First-principles data

formula, space group, system, theory, remark, result
ZnInGaO4, R3m, "Sb on In's site, ordered model, charge +2, no free-carrier scattering, 1e20 defects/cm³", r2SCAN + T-matrix and Boltzmann transport, "this method missed its lab check on dopants that give free carriers; the defect's scattering is probably a little low; the real, disordered material conducts heat much less well", mean phonon-defect scattering rate from the force-constant change alone (0.5 THz) 0.011 ns⁻¹; mean phonon-defect scattering rate from the force-constant change alone (1 THz) 0.15 ns⁻¹; mean phonon-defect scattering rate from the force-constant change alone (1.5 THz) 0.68 ns⁻¹; mean phonon-defect scattering rate from the force-constant change alone (2 THz) 2.5 ns⁻¹; mean phonon-defect scattering rate from the force-constant change alone (3 THz) 48 ns⁻¹; mean phonon-defect scattering rate from the force-constant change alone (4 THz) 67 ns⁻¹
amorphous Si3N4 surface with 4.3 NH2 nm⁻² and 4.3 NH nm⁻², -, "reaction N-H* + SiHCl3 → N-SiHCl2* + HCl, 1.16 nm² cell", ωB97M-V//r2SCAN+rVV10, not checked against measurements; its edge-sharing tetrahedra may be unusually reactive; one patch of a glass that a learned potential made; the slab has a lower form, reaction energy (from the separated reactants to the separated products) -0.20 eV
gaseous Zr(NH2)(NMe2), -, name: amido(dimethylamido)zirconium, r2SCAN-D4//ωB97X-D3(BJ), not checked against measurements; a ground state's spin is unsure, adiabatic ionization energy 5.60 eV; vertical electron affinity 0.29 eV; adiabatic electron affinity 0.38 eV
tetragonal HfO2 (P42/nmc), -, "clamped to the polar phase's (111) plane at +1% biaxial strain, in its own lowest orientation", r2SCAN+rVV10, -, mean Born effective charge of Hf 5.26 e; mean Born effective charge of O -2.63 e
"CoSi2(111) (bare, Si-Co-Si termination)", -, surface Si atom (bonded to 4 Co and 3 Si; 1.4 Å below the surface's top heavy atom; one of 9 alike), RPBE ΔSCF on r2SCAN+rVV10 geometries, "its lab check passed, but had no case like this", "core-level Si 2p3/2 binding energy (from the Fermi level, calibrated to one measured line) 99.33 eV; core-level Si 2p3/2 binding-energy shift (relative to the substrate's own line) -0.16 eV"
Si(CH3)2(OC(CH3)(CHC(CH3)(O))) adsorbed on Ni(111), -, -, RPBE//rev-vdW-DF2, the same calculation in rev-vdW-DF2 missed its lab check, "formation energy (against CH4(g), H2O(g), SiH4(g) and H2(g)) 6.96 eV"
dissociative attachment process e + CoCl2Br → Cl⁻ + CoClBr in the gas phase, -, -, PBE0-D3(BJ)//ωB97X-D3(BJ), not checked against measurements, thermochemical threshold energy at 0 K -1.55 eV
gas-phase electron-impact dissociative ionization IrOF4 + e⁻ → O⁺ + IrF4 + 2e⁻, -, -, CCSD(T)//ωB97X-D3(BJ), not checked against measurements; some of this molecule's thresholds have a large triples correction, thermochemical threshold energy at 0 K 16.25 eV
elementary step NH3* → NH2* + H* on Si-terminated MoSi2(10-11) (hexagonal phase), -, -, harmonic transition-state theory on RPBE//rev-vdW-DF2, -, "log10 of the forward rate constant in s⁻¹ (200 °C) 4.5; log10 of the forward rate constant in s⁻¹ (300 °C) 5.9; log10 of the forward rate constant in s⁻¹ (400 °C) 6.9; log10 of the backward rate constant in s⁻¹ (300 °C, per site at unit coverages) 0.8; log10 of the reaction probability per collision from the gas (300 °C) -6.6"
gaseous YCl3(NCMe), -, name: (acetonitrile)trichloroyttrium, binary-encounter-Bethe (BEB) theory on Hartree-Fock orbitals with an ωB97M-V threshold, not checked against measurements; Hartree-Fock's electronic state may differ from DFT's, total electron-impact ionization cross section at 100 eV 18.5 Å²; total electron-impact ionization cross section at 200 eV 14.5 Å²; total electron-impact ionization cross section at 500 eV 8.41 Å²; total electron-impact ionization cross section at 1000 eV 5.08 Å²
breakdown of CCHCHCHCO already adsorbed on rhodium (211) into CHCHCHC* and CO*, -, -, r2SCAN+rVV10//rev-vdW-DF2, not checked against measurements; the slab's lower magnetic state isn't used, reaction energy (each species adsorbed separately) -0.61 eV
gas-phase reaction Te(OiPr)2 → TeH(OiPr) + Me2CO, -, -, CCSD(T)//PBE0-D3(BJ), not checked against measurements, activation enthalpy at 298 K (one step) 182.4 kJ/mol
Mg_3 on clean Ti-terminated TiN(111), -, lowest flat-lying form, DFT-PBEsol, the slab's magnetism may be an artefact, shortest Mg-Mg distance within the cluster 3.24 Å; shortest distance to a surface Ti atom 2.89 Å; net Hirshfeld spin moment on the cluster 0.0 μB; adhesion energy against the free cluster frozen in this shape (positive if bound) 5.84 eV
Au2 cluster on freestanding monolayer MoS2 with one in 16 top S atoms missing, -, "lowest form found, unreacted with the surface", HSE06+D3(BJ)//r2SCAN+rVV10, the same calculation in r2SCAN+rVV10 missed its lab check, binding energy per atom against free atoms (positive if bound) 2.73 eV
Ruddlesden-Popper Sr4Ti3O10 with 2 La_Sr + 2 Al_Ti in a supercell of 2 formula units, -, "lowest arrangement found, stress-free, space group C2, the ideal Ruddlesden-Popper cell's axes a ≤ b", PBEsol on r2SCAN+rVV10 geometries, not checked against measurements, mean Born effective charge of O along a -2.81 e; mean Born effective charge of O along b -2.81 e; mean Born effective charge of O along c -2.65 e
ordered In0.125Al0.875N, "Cm, #8", "B_i center, an ordered alloy", DD-RSH-CAM, a lower state may be missing; this method missed its lab check, transition level above valence band (0/-1) 4.76 eV; transition level below conduction band (0/-1) 0.46 eV
single adsorbed iridium atom on (100)-oriented copper strained 1.5% in biaxial tension, -, -, RPBE, the same calculation in r2SCAN+rVV10 missed its lab check on metal adatoms, adsorption energy from the free atom (negative if bound) -4.350 eV
gaseous BH(NH2)2⁺, -, "doublet, cation of: diaminoborane", ωB97X-D3(BJ), -, zero-point energy 1.798 eV; lowest harmonic wavenumber 374 cm-1; highest harmonic wavenumber 3612 cm-1
otherwise H-terminated Si(110), -, "band of the scissor of SiH2 bonded to two Si (one mode per cell) at the reacting site before the step Si2H5* → SiH* + SiH4(g) (at two bonded surface atoms (Si-Si2H5 and Si-H)), 1.3 nm² cell", rev-vdW-DF2, -, harmonic wavenumber 881 cm-1
CsCl-type RhAl(110) / 8 C atoms nm⁻² / CsCl-type RhAl(110), -, "listed from the bottom up, close-packed rows parallel", PBEsol + Landauer transport, the same calculation in r2SCAN missed its lab check on sharp joins of pure metals; an idealized interface, specific resistance 1.88 fΩ m²; mean electron reflection probability 44.1 %; Landauer conductance per area 0.2352 ×10¹⁵ S/m²
the gas-phase reaction NiHCl → Ni + HCl, -, -, transition-state theory on ωB97M(2)//PBE0-D3(BJ), not checked against measurements; the saddle lies below the separated products; a ground state's spin is unsure; the program warned about an electronic state, log10 of the high-pressure rate constant in s⁻¹ (200 °C) -5.2; log10 of the high-pressure rate constant in s⁻¹ (300 °C) -1.7; log10 of the high-pressure rate constant in s⁻¹ (400 °C) 0.7
amorphous InGaO_x (In/Ga = 3/1), -, "O atom (bonded to 2 In and 1 Ga; 2.86 Å from the defect) at an O vacancy holding one H (charge +1; as H on metal; the missing O was bonded to 1 In and 2 Ga; nearest metals Ga at 2.1 Å, In at 2.3 Å, Ga at 2.7 Å, Ga at 3.3 Å and In at 3.5 Å)", DFT (r2SCAN), "not checked against measurements; a learned potential made the glass; without the cell's charged background, about 0.2 eV higher per unit of positive charge; with the core hole its sign may differ", initial-state O 1s binding-energy shift (relative to its element's mean in the defect-free film) 0.45 eV; initial-state O 1s binding-energy shift (relative to the same atom without the defect) -0.05 eV
the Al adatom on Al-terminated fluorite PtAl2(111), -, "ideal cut, lowest-energy termination", RPBE, not checked against measurements, "effective formation energy (against the bulk, stoichiometric crystal at 300 °C) 0.37 eV"
one Ca atom on free-standing graphene with a six-atom hole (one ring) whose 6 rim atoms each carry one H, -, "where it lands, in a periodic sheet of 72 atoms", r2SCAN+rVV10, -, work function (on the atom's side) 3.32 eV
amorphous In-Ga-Zn-O (In:Ga:Zn = 10:1:1), -, "In atom (bonded to 4 O; 3.67 Å from the defect) at an O vacancy holding one H (charge -1; as H on metal; the missing O was bonded to 4 In; nearest metals In at 1.7 Å, In at 1.9 Å, In at 2.2 Å, In at 3.1 Å and In at 3.7 Å)", LAK on r2SCAN geometries, "such values missed their lab check, which had only other elements; a learned potential made the glass; it may ionize in a larger cell; metals trap two of the electrons, and in HSE06 such forms are almost never as stable as charge +1", quadrupole coupling C_Q of ¹¹⁵In 103 MHz
gas-phase reaction Ge(NiPr2)4 → Ge(NHiPr)(NiPr2)3 + propene, -, -, ωB97M(2)//PBE0-D3(BJ), not checked against measurements, reaction enthalpy at 298 K 17.4 kJ/mol
the reaction Ru(dmbd)(CO)2* → Ru(dmbd)(CO)* + CO* on Ru(10-15), -, "dmbd: 2,3-dimethylbutadiene", optB88-vdW//rev-vdW-DF2, this method puts whole depositions too far uphill; a bond is so stretched that an adsorbate may be little more than its pieces, reaction energy (each species adsorbed separately) -0.01 eV
ilmenite CaZrO3, -, stress-free, r2SCAN+rVV10, not checked against measurements; the ilmenite-type cell's phonons weren't tested, energy relative to the perovskite phase 125.0 meV per formula unit
amorphous SiO2 with 4.1 OH/nm², -, "reaction O-H* + Hf(NMe2)4 → O-Hf(NMe2)3* + HNMe2 (Hf(NMe2)4 = tetrakis(dimethylamido)hafnium) at a full inhibitor layer of butanoic acid (bound by nPrCOOH + OH* → C4H7O2* + H2O; 3.4 per nm²), 1.45 nm² cell", optB88-vdW//r2SCAN+rVV10, not checked against measurements; one patch of a glass that a learned potential made; the slab has a lower form, reaction energy (from the separated reactants to the adsorbed products) -0.85 eV; reaction energy (from the separated reactants to the separated products) -0.67 eV
C-type Y2O3, -, "Ce_Y center, on the 8a site with 6 O neighbours at a mean 2.28 Å", DFT (r2SCAN), -, "distance from the Ce atom to its nearest neighbour, O (charge 0) 2.38 Å; displacement of the Ce atom from the lattice site (charge 0) 0.00 Å; distance from the Ce atom to its nearest neighbour, O (charge -1) 2.38 Å; displacement of the Ce atom from the lattice site (charge -1) 0.12 Å"
[Cd(NO3)2(H2O)4] (solvent: water), -, "pentagonal bipyramidal, singlet, ligand bound by 3 O; ligand, in any protonation state: nitrate", B3LYP-D4/C-PCM with no outer waters, -, O-H bond length of the most positive H 0.972 Å; zero-point energy 333.8 kJ/mol; coordination number of Cd 7
lutetium-doped wurtzite AlN (8.33% of cation sites), -, "stress-free, one quasi-random Al44Lu4N48 cell, single domain", r2SCAN+rVV10, not checked against measurements, elastic constant C11 368 GPa; elastic constant C12 142 GPa; elastic constant C13 117 GPa; elastic constant C33 330 GPa; elastic constant C44 113 GPa